formula & symmetry & system & functional & atomic volume [Å³/atom] \\
\hline
Ag2Cu2TiTe4 & I-42m & -0.75% biaxial strain in the (001) plane & r2SCAN+rVV10 & 26 \\
orthorhombic MoNb & Imma & - & DFT-PBEsol & 16 \\
orthorhombic HgCa2F6 & Immm & +1.2% equibiaxial strain in (001) & DFT-r2SCAN & 14 \\
cubic MnFr2Cl6 & Fm-3m & - & DFT-r2SCAN & 32 \\